rev-vdW-DF2 run on α-cristobalite SiO2(101) with 4.9 single silanols per nm², band of the antisymmetric C-H stretch of CH3 bonded to C (2 modes per cell) at the reacting site after the step O-SiMe3* + ZnEt2 → O-ZnEt* + SiMe3Et (earlier: SiMe3(NMe2) binds at O-H and loses NMe2 as HNMe2), 1.6 nm² cell (remark: the product may have lower forms) finished: d_avg of the bonds involved in the stretching mode = 1.102 Å
rev-vdW-DF2 run on amorphous InGaZnO₄ slab bearing 6.9 OH per square nanometer of surface, band of the Si-C stretch of CH3 bonded to Si (mixed with the rock of CH3 bonded to Si; 2 modes per cell) at the reacting site after the step O-H* + O-SiMe2(NMe2)* → (O)2SiMe2* + HNMe2 (earlier: SiMe2(NMe2)2 binds at O-H and loses NMe2 as HNMe2), A_cell = 1.2 nm² (remark: one small patch, and a learned potential made the glass; the product may have lower forms) finished: d_avg of the bonds involved in the stretching mode = 1.879 Å
rev-vdW-DF2 run on otherwise hydrogen-terminated Si(110) surface, band of the symmetric B-Cl stretch of Cl bonded to B (mixed with the motion of the slab's own bonds; Si-B stretch of B bonded to two Cl and Si; the lower in wavenumber of 2 such; one mode per cell) at the reacting site after the step BCl3(g) → BCl2* + Cl* (at two bonded surface atoms (bare Si and bare Si)), A_cell = 1.3 nm² (remark: the product may have lower forms) finished: d_avg of the bonds involved in the stretching mode = 1.755 Å
r2SCAN+rVV10 run on (0001)-oriented β-Si₃N₄ with 6.0 NH₂ and 6.0 NH surface species per nm², band of the antisymmetric N-H stretch of hydrogen-bonded NH2 bonded to Si (one mode per cell) at the reacting site after the step N-H* + RuCp2 → N-Ru(C5H5)* + CpH, A_cell = 1.5 nm² (remark: the product may have lower forms) finished: d_avg of the bonds involved in the stretching mode = 1.012 Å, Cartesian interatomic force constant along the bond = 41.3 eV/Å², length of the H···C or H···N hydrogen bond = 2.19 Å